Calculated properties

Cl-doped 2H-WSe$_{2}$ (P63/mmc) with 2.08% of Se sites substituted (6.7×10²⁰ cm⁻³), layered bulk, periodic dopants (q = 0), undoped r2SCAN+rVV10 cell, w/o SOC by TASK on r²SCAN+rVV10 geometries (remark: the same calculation in HSE06 missed its lab check; the sampled k-points may miss some valleys) -> optical mass m$_{opt}$ with the donors replaced by host atoms and jellium at the same free-electron count 0.566 m_0, unscreened plasma frequency of the undoped host with the same number of electrons in a jellium background 1.28 eV
thermal atomic layer deposition of nickel on Ni(111) from Ni(dmap)2, O$_{2}$ and NH$_{3}$ dosed in that order, doses: 10 Pa for 2 s then 100 Pa for 10 s then 100 Pa for 10 s, with 5 s purges, dmap: 1-dimethylamino-2-propoxide by a mean-field microkinetic model on optB88-vdW//rev-vdW-DF2 (worse than guessing on published processes) (remark: this model missed its lab check; the model has no sink for the precursor's carbon, so any that stays limits growth; saturation is unsure, as dense layers rebuild the surface; no growth of Ni, with solid NiO favoured; that may be false, as this functional puts deposition too far uphill; the precursor alone deposits more if its residues can form a compound) -> net Ni growth per cycle at 200 °C 0.00 atoms/nm²
amorphous mixed oxide of indium, gallium and zinc in the atomic proportions 2:1:1, O atom (bonded to 2 In, 1 Ga and 1 Zn; 2.71 Å from the defect) at an O vacancy holding one H (charge -1; as H on metal; the missing O was bonded to 1 In and 2 Ga; nearest metals Ga at 1.9 Å, Ga at 2.0 Å, In at 2.3 Å, In at 3.0 Å and Zn at 3.5 Å) by r2SCAN (remark: such values missed their lab check; a learned potential made the glass; it may ionize in a larger cell; metals trap two of the electrons, and in HSE06 such forms are almost never as stable as charge +1) -> NQCC C_Q for ¹⁷O -2.11 MHz, asymmetry η$_{Q}$ of the quadrupole coupling tensor 0.79
Zn 5-atom cluster supported on TiN(111) with a complete NH layer occupying the next layer of N sites, lowest-energy flat-lying configuration by r²SCAN+rVV10 (remark: an idealized termination) -> shortest Zn-Zn distance in the cluster 2.66 Å, shortest bond length to surface H 2.53 Å, sum of the Bader charges of the cluster atoms 0.07 e, sum of the Hirshfeld spin moments of the cluster atoms 0.0 μ_B, cluster–substrate binding energy excluding the relaxation of the detached cluster (positive = bound) 1.28 eV
the reaction Rh(hfac)(CO)2(g) + 1/2 CH3OH(g) → Rh(s) + 1/2 Hhfac(g) + CF3CHO(g) + 1/4 C2H4(g) + 5/2 CO(g), Hhfac: hexafluoroacetylacetone (enol), hfac: hexafluoroacetylacetonate by r²SCAN+rVV10//rev-vdW-DF2 (remark: this method missed its lab check, putting depositions too far uphill) -> reaction energy without zero-point or thermal corrections 2.73 eV, reaction free energy at 200 °C with each gas at 1 bar 0.40 eV, reaction free energy at 300 °C with each gas at 1 bar -0.03 eV, reaction free energy at 400 °C with each gas at 1 bar -0.46 eV
cubic Y$_{2}$O$_{3}$, $\mathrm{Sc_{Y}}$ center, ground-state configuration in each charge state by HSE06 (remark: the supercell may bias an open shell's anisotropy; not checked against measurements) -> ε(0/-1) − E$_{VBM}$ at ΔV/V = -1.5% (hydrostatic) 5.488 eV, ε(0/-1) − E$_{VBM}$ at ΔV/V = +1.5% (hydrostatic) 5.394 eV, E$_{v}$-referenced 0/-1 charge-state transition energy at -2% biaxial strain in the (001) plane, most favourable orientation 5.479 eV, E$_{v}$-referenced 0/-1 charge-state transition energy at +2% biaxial strain in the (001) plane, most favourable orientation 5.327 eV, ε(0/-1) − E$_{VBM}$ for the lowest-energy orientation under [110] uniaxial stress at -1% strain 5.438 eV, ε(0/-1) − E$_{VBM}$ for the lowest-energy orientation under [110] uniaxial stress at +1% strain 5.409 eV
α-cristobalite SiO2(101) with 4.9 single silanols per nm², reaction O-Ti(C5H5)(NMe2)2* + O3 → O-Ti(NMe2)2(C5H5O3)* (oxidant's insertion; following O-H* + TiCp(NMe2)3 → O-Ti(C5H5)(NMe2)2* + HNMe2; the grafted Ti is bonded to one O of the surface), 1.63 nm² cell by rev-vdW-DF2//r²SCAN+rVV10 (remark: not checked against measurements) -> energy change on going from the separated reactants to the product -0.81 eV, reaction energy relative to the separated reactants, product at the best site found -0.93 eV
amorphous In-Zn-O with In:Zn = 1:3, O atom (bonded to 4 Zn at 1.90 to 2.02 Å), defect-free quenched configuration #6 by r2SCAN (remark: such values missed their lab check; a learned potential made the glass) -> NQCC C_Q for ¹⁷O 1.66 MHz, asymmetry η$_{Q}$ of the quadrupole coupling tensor 0.65
oxygen vacancy in amorphous In–W–Zn–O (In:W:Zn = 3:1:2), O environment 2In + 2Zn, 4-site mean by HSE06 (remark: a learned potential made the glass; not checked against measurements; the RPA puts such levels lower in energy; single trapped electrons weren't searched, and may be lower in hybrids; at some sites another trap is over 1 eV lower) -> ε(+2/0) below the CBM, with both charge states at the same site 0.33 eV
a free-standing (101) film of 8 cation layers cut from polar orthorhombic (Pca21) ZrO2, polar axis c, with 3 NH3 taken up on each face per 37 Å² cell by r²SCAN+rVV10 (remark: not checked against measurements; includes the effect of the field from its faces' net charge; it may have no barrier to the lower form; only metastable) -> excess energy over the most stable geometry identified for the same slab 48 meV per cation
amorphous In-Ga-O with In:Ga = 1:2, O atom (bonded to 2 In and 2 Ga; 3.25 Å from the defect) at an O vacancy (charge 0; the missing O was bonded to 1 In and 2 Ga; nearest metals In at 1.7 Å, Ga at 1.8 Å, Ga at 2.8 Å, Ga at 3.1 Å and In at 3.3 Å) by r2SCAN (remark: such values missed their lab check; a learned potential made the glass; includes a lasting rearrangement of the glass) -> NQCC C_Q for ¹⁷O -2.81 MHz, asymmetry η$_{Q}$ of the quadrupole coupling tensor 0.65
O vacancy near the SiO$_{2}$/4H-SiC(1$\bar{1}$00) interface, site in the amorphous SiO$_{2}$ film, 2.0 Å off interface 1, CN = 2 (Si) by HSE06 (remark: one site in one model; shallow levels aren't counted; a nearby site is lower; a lower state of another sort isn't counted) -> charge state stable throughout the bandgap of 4H-SiC 0.00 e
hafnium zirconium oxide (HfZrO$_{4}$) (space group Pc), $\mathrm{Rh_{Hf}}$ center, polar orthorhombic phase, Hf and Zr in alternate (001) planes, charge +1, spin 1, about C1 symmetry, nucleus: Zr with 7 O at 2.03 to 2.33 Å, 3.4 Å from the atom with the most spin by r²SCAN on HSE06 geometries (remark: hardly checked against measurements for such a metal; the isotropic part is numerically unsure by about 3 MHz; the isotropic part lacks core polarization; in a test radical the isotropic part was over 25% off the all-electron value) -> isotropic hyperfine parameter a for zirconium-91 -5.66 MHz
rhombohedral LaAlO$_{3}$ (space group R$\bar{3}$c), $\mathrm{V_{O}}$ center, overall spin moment 1 μB when the defect charge is +1, 0 μB when it is 0 by r2SCAN (remark: such values missed their lab check) -> Franck–Condon relaxation energy in charge state +1 after a vertical transition from charge state 0 0.99 eV, electron–phonon coupling strength (Huang–Rhys factor) in charge state +1, from the geometry of charge state 0 22, ħΩ (charge +1, +1/0 configuration coordinate) 38 meV, Franck–Condon relaxation energy in charge state 0 after a vertical transition from charge state +1 0.92 eV, electron–phonon coupling strength (Huang–Rhys factor) in charge state 0, from the geometry of charge state +1 20, ħΩ (charge 0, +1/0 configuration coordinate) 37 meV
Nd-substituted AlN in the layered hexagonal phase, kept flat, with Nd at 4.17% cation-site occupancy, 0 GPa, Al$_{46}$Nd$_{2}$N$_{48}$ quasirandom supercell, single configuration by r²SCAN+rVV10 -> average Bader charge per Al atom 2.52 e, average Bader charge per Nd atom 1.82 e, average Bader charge per N atom -2.49 e
PtAl$_{2}$ intermetallic (space group Fm$\bar{3}$m), diffusion of interstitial Ar, stable configuration: substitutional Ar on the Pt sublattice plus the ejected Pt atom by r2SCAN (remark: not checked against measurements; the lowest interstitial has a host atom off its site, which may take a high barrier to reach; in the undisturbed crystal it would dissolve less, bind to vacancies much more strongly and perhaps move faster; reaching this path from the most stable site may cost more) -> classical energy barrier to three-dimensional migration (no ZPE) 1.78 eV
β-Si$_{3}$N$_{4}$ (10$\bar{1}$0) surface without adsorbates, intact adsorbed O3, coverage = 0.76/nm2 by r²SCAN on r²SCAN+rVV10 geometries (remark: a bond of the surface opens) -> adsorbate-induced vacuum level shift relative to the adsorbate-free surface 0.25 eV
amorphous mixed oxide of indium, gallium and zinc in the atomic proportions 4:1:1, O atom (bonded to 2 In, 1 Ga and 1 Zn; 3.59 Å from the defect) at interstitial H (charge -1; as H on metal; nearest metals In at 1.9 Å, In at 2.0 Å, In at 2.7 Å, In at 2.9 Å and In at 3.5 Å) by r2SCAN (remark: not checked against measurements; a learned potential made the glass; usually not the lowest form at this charge; without the cell's charged background, about 0.2 eV higher per unit of positive charge; with the core hole its sign may differ) -> O 1s BE shift (initial state only) vs. mean O BE of the defect-free film -0.03 eV, initial-state O 1s core-level binding energy shift relative to the same atom in the defect-free structure 0.06 eV
HCl-treated amorphous HfO$_{2}$ (bare before treatment, 10.0 HCl/nm² adsorbed), periodic surface cell, 1.20 nm² in area by r²SCAN+rVV10 (remark: a rebuilt layer, which a real surface needn't reach; from a provisional projection; one patch of a glass that a learned potential made) -> average ICOHP per intact Hf–O backbond prior to modification, for raised surface Hf coordinated to 3 added Cl -5.42 eV, ICOHP_avg of retained Hf–O back bonds following the modification step (lifted surface Hf coordinated by 3 introduced Cl) -5.47 eV
the gas-phase insertion ScBr3 + SiF2 → Sc(SiBrF2)Br2 by collision-limit rate theory on r²SCAN-D4//ωB97X-D3(BJ) (remark: the same calculation in ωB97M-V missed its lab check on rates; no saddle was found, and the real rate may be far lower; a species has a lower isomer; one step's saddle wasn't found in DFT; may be far slower at low pressure; the bond is only partly broken in the product) -> log10 of an upper bound on the high-pressure-limit rate coefficient in cm³ molecule⁻¹ s⁻¹ at 100 °C -9.5, log10 of an upper bound on the high-pressure-limit rate coefficient in cm³ molecule⁻¹ s⁻¹ at 200 °C -9.5, log10 of an upper bound on the high-pressure-limit rate coefficient in cm³ molecule⁻¹ s⁻¹ at 300 °C -9.4, log10 of an upper bound on the high-pressure-limit rate coefficient in cm³ molecule⁻¹ s⁻¹ at 400 °C -9.4
bare WC(0001), ending in W, ordered monolayer of the thiol C8H18S (R-SH → RS* + ½ H2, R = octyl), 3.9 molecules per nm², 2 per cell by optB88-vdW on rev-vdW-DF2 geometries (remark: this kind of calculation missed its lab check; such changes were mostly too negative; noisy by about 0.05 eV) -> Φ$_{coated}$ − Φ$_{uncoated}$ -2.14 eV
Ti-doped GaN (P63mc, 6.25% of Ga sites substituted, 2.7×10²¹ cm⁻³), neutral dopant superlattice, lattice fixed at the undoped r2SCAN value, C$_{s}$ site, without SOC by LAK on r²SCAN geometries (remark: not checked against measurements; another form is close in energy, and other methods may prefer it; dopant states pin the Fermi level, so the carrier count is an estimate) -> Ti contribution to the conduction band minimum 0.8 %, conduction band edge spin splitting (minority minus majority) 0.019 eV
wurtzite ZnO (space group P63mc), Cu on Zn's site next to In on Zn's site, charge +1, spin 1/2, about C1 symmetry, nucleus: O with 1 Cu at 1.91 Å and 3 Zn at 1.95 to 2.01 Å, 1.91 Å from the atom with the most spin by DD-PBE0 on HSE06 geometries (remark: the sign means little, as η is near 1) -> quadrupolar coupling constant χ of oxygen-17 -0.84 MHz
initially bare anatase TiO2(001), after replacing 7.0 O per nm² by 2 Cl each, 1.28 nm² cell by r²SCAN+rVV10 (remark: a rebuilt layer, which a real surface needn't reach; the starting surface has a lower form) -> Q$_{Bader}$ (mean) of added Cl bound to 1 Ti -0.53 e, average Cl-Ti distance for added Cl with 1 bonded Ti neighbors 2.191 Å
amorphous mixed oxide of indium, gallium and zinc in the atomic proportions 2:3:1, Ga atom (bonded to 4 O at 1.83 to 1.85 Å), defect-free quenched configuration #6 by HSE06 on r²SCAN geometries (remark: such values missed their lab check; a learned potential made the glass) -> ⁷¹Ga C_Q -8.9 MHz
amorphous mixed oxide of indium, gallium and zinc in the atomic proportions 3:1:2, O atom (bonded to 1 In and 2 Ga; 2.83 Å from the defect) at an O vacancy with one H 2.8 Å away (charge -1; as H on metal; the missing O was bonded to 2 In, 1 Ga and 1 Zn; the metals nearest to the vacant site are In at 1.5 Å, In at 2.1 Å, Zn at 2.2 Å, Ga at 2.2 Å and Ga at 3.4 Å) by LAK on r²SCAN geometries (remark: such values missed their lab check; a learned potential made the glass; metals trap two of the electrons, and in HSE06 such forms are almost never as stable as charge +1) -> NQCC C_Q for ¹⁷O 3.73 MHz
Al$_{2}$SbAs (space group P$\bar{4}$m2), $\mathrm{Zr_{Al}}$ center, chemically ordered alloy by r²SCAN+rVV10 -> zirconium Bader net charge at a total defect charge of +1 1.69 e
gaseous SiBr(OMe)2, name: bromodimethoxosilicon by binary-encounter-Bethe (BEB) theory on G0W0 levels//ωB97X-D3(BJ) (remark: not checked against measurements) -> total cross section for ionization by electron impact at 70 eV 16.5 Å², total cross section for ionization by electron impact at 100 eV 16.1 Å², total cross section for ionization by electron impact at 200 eV 12.8 Å², total cross section for ionization by electron impact at 500 eV 7.49 Å², total cross section for ionization by electron impact at 1000 eV 4.54 Å²
V_O+H complex in a-InGaO with In:Ga = 1:5, one H–In bond (1.68 Å) and one H–Ga bond (2.17 Å), first O neighbour of H at 2.46 Å, defect in the -1 charge state by r2SCAN (remark: a learned potential made the glass; this method's wavenumbers just missed their lab check) -> maximum harmonic vibrational wavenumber of H 1933 cm^-1, Bader charge on H -0.34 e
amorphous mixed oxide of indium, gallium and zinc in the atomic proportions 3:2:1, O atom (bonded to 3 In and 1 Zn; 3.59 Å from the defect) at an O vacancy (charge +2; the missing O was bonded to 1 Ga and 3 Zn; nearest metals Zn at 2.4 Å, Zn at 2.5 Å, Zn at 2.6 Å, Ga at 2.7 Å and In at 3.1 Å) by LAK on r²SCAN geometries (remark: such values missed their lab check; a learned potential made the glass) -> NQCC C_Q for ¹⁷O 1.91 MHz
the reactant complex of the gas-phase ligand exchange SiH(OCH3)3 + BH3 → SiH2(OCH3)2 + BH2OCH3, singlet by ωB97M-V//ωB97X-D3(BJ) (remark: not checked against measurements) -> enthalpy relative to the separated reactants at 298 K -76.5 kJ mol⁻¹
bond-breaking step that turns adsorbed SiCl$_{2}$I into adsorbed SiCl$_{2}$ plus iodine adatom on Co/Si-terminated CoSi$_{2}$(110) by r²SCAN+rVV10//rev-vdW-DF2 (remark: the same calculation in rev-vdW-DF2 missed its lab check; the top lies below the separated reactants or products) -> activation barrier relative to the adsorbed reactant -0.02 eV